First-principles data

Within DFT-r2SCAN, an O atom (bonded to 3 In and 1 Zn at 1.96 to 2.24 Å) in amorphous indium gallium zinc oxide with an atomic ratio of In:Ga:Zn = 3:2:1 (quenched sample no. 6, free of defects) (remark: such values missed their lab check; a learned potential made the glass) is found to have a ¹⁷O quadrupolar coupling constant C_Q of -2.04 MHz and a η_Q of 0.57. An O atom (bonded to 1 In, 1 Ga and 1 Zn; 3.92 Å from the defect) at an O vacancy (charge 0; the missing O was bonded to 2 In, 1 Ga and 1 Zn; nearest metals Zn at 1.7 Å, Ga at 2.0 Å, In at 2.4 Å, In at 2.6 Å and Ga at 3.2 Å) in amorphous In-Ga-Zn oxide (In:Ga:Zn = 4:1:1) was studied in LAK on r²SCAN geometries (remark: such values missed their lab check; a learned potential made the glass), where its ¹⁷O quadrupolar coupling constant C_Q equals 4.55 MHz. Within HSE06 on r²SCAN geometries, an O atom (bonded to 1 In and 2 Ga at 1.84 to 2.15 Å) in amorphous In-Ga-Zn oxide (In:Ga:Zn = 2:3:1) (defect-free, quenched sample 5) (remark: such values missed their lab check; a learned potential made the glass) is found to have a ¹⁷O quadrupolar coupling constant C_Q of 5.08 MHz. Within DFT-r2SCAN, an O atom (bonded to 2 In and 2 Zn at 1.94 to 2.20 Å) in a-In-Zn-O (cation ratio In:Zn = 1:2) (quenched sample no. 3, free of defects) (remark: such values missed their lab check; a learned potential made the glass) is found to have a ¹⁷O quadrupolar coupling constant C_Q of -1.60 MHz and a η_Q of 0.45. Within HSE06 on r²SCAN geometries, an O atom (bonded to 3 In at 2.08 to 2.13 Å) (the lower in coupling of 2 such) in amorphous indium gallium zinc oxide with an atomic ratio of In:Ga:Zn = 3:1:1 (quenched sample no. 8, free of defects) (remark: such values missed their lab check; a learned potential made the glass) is found to have a ¹⁷O quadrupolar coupling constant C_Q of 5.25 MHz. Within DFT-r2SCAN, an O atom (bonded to 2 In, 1 Ga and 1 Zn; 3.99 Å from the defect) at an O vacancy holding one H (charge +1; as H on metal; the missing O was bonded to 3 In; nearest metals In at 2.1 Å, In at 2.2 Å, In at 2.6 Å, Ga at 2.7 Å and Ga at 3.2 Å) in amorphous In-Ga-Zn oxide (In:Ga:Zn = 2:1:3) (remark: such values missed their lab check; a learned potential made the glass; the sign means little, as η is near 1) is found to have a ¹⁷O quadrupolar coupling constant C_Q of 1.69 MHz and a η_Q of 0.94. An O atom (of a hydroxyl; neighbours Ga at 2.03 Å (which has 5 O), Ga at 2.10 Å (5 O), In at 2.31 Å (6 O); H at 0.971 Å; 0.97 Å from the defect) at interstitial H (charge +1; as a hydroxyl; nearest metals Ga at 2.5 Å, In at 2.6 Å, Ga at 2.6 Å, Ga at 2.7 Å and In at 2.8 Å) in a-In-Ga-O (cation ratio In:Ga = 1:1) was studied in DFT-r2SCAN (remark: such values missed their lab check; a learned potential made the glass; includes a lasting rearrangement of the glass), where its ¹⁷O quadrupolar coupling constant C_Q equals -6.73 MHz and its η_Q equals 0.37. An O atom (bonded to 2 Ga and 1 Zn at 1.83 to 1.98 Å) in a-Ga-Zn-O (cation ratio Ga:Zn = 2:1) (quenched sample no. 3, free of defects) was studied in HSE06 on r²SCAN geometries (remark: such values missed their lab check; a learned potential made the glass), where its ¹⁷O quadrupolar coupling constant C_Q equals 5.98 MHz. An O atom (bonded to 3 Zn at 1.90 to 1.94 Å) in a-Ga-Zn-O (cation ratio Ga:Zn = 1:5) (quenched sample no. 7, free of defects) was studied in HSE06 on r²SCAN geometries (remark: such values missed their lab check; a learned potential made the glass), where its ¹⁷O quadrupolar coupling constant C_Q equals 2.28 MHz. Within DFT-r2SCAN, an O atom (bonded to 3 In and 1 Zn at 2.03 to 2.38 Å) in a-In-Zn-O (cation ratio In:Zn = 2:1) (quenched sample no. 3, free of defects) (remark: such values missed their lab check; a learned potential made the glass) is found to have a ¹⁷O quadrupolar coupling constant C_Q of 2.29 MHz and a η_Q of 0.23. An O atom (bonded to 1 In, 1 Ga and 1 Zn; 2.49 Å from the defect) at interstitial H (charge -1; as a hydroxyl; nearest metals Ga at 2.4 Å, In at 2.5 Å, Ga at 2.7 Å, Zn at 2.7 Å and In at 2.7 Å) in amorphous indium gallium zinc oxide with an atomic ratio of In:Ga:Zn = 2:1:1 was studied in LAK on r²SCAN geometries (remark: such values missed their lab check; a learned potential made the glass; metals trap two of the electrons, and in HSE06 such forms are almost never as stable as charge +1; includes a lasting rearrangement of the glass), where its ¹⁷O quadrupolar coupling constant C_Q equals 5.08 MHz. Within LAK on r²SCAN geometries, an O atom (bonded to 3 In and 1 Ga; 2.63 Å from the defect) at interstitial H (charge -1; as H on metal; nearest metals Ga at 1.7 Å, In at 2.2 Å, In at 2.8 Å, Ga at 2.9 Å and Ga at 3.1 Å) in a-In-Ga-O (cation ratio In:Ga = 2:1) (remark: such values missed their lab check; a learned potential made the glass; the structure isn't a minimum in HSE06; usually not the lowest form at this charge) is found to have a ¹⁷O quadrupolar coupling constant C_Q of 2.86 MHz.